{"formula": "(100) Ca1 In4 Pb5 surface", "sg": "P4/mmm", "xc": "r2SCAN", "surface energy [J/m²]": 0.42}
{"formula": "In14O15", "sg": "Cm", "xc": "r2SCAN", "density [g/cm³]": 5.89, "cohesive energy [eV/atom]": 4.18}